First-principles data

Compound  Space group  System  Theory  Result
ScZrNi6 intermetallic  P-6m2  -  DFT (r2SCAN)  enthalpy of formation -0.39 eV per atom
cesium tungsten telluride CsW3Te3  P63/m  (11-20) slab  r2SCAN+rVV10  surface energy per unit area 0.33 J/m^2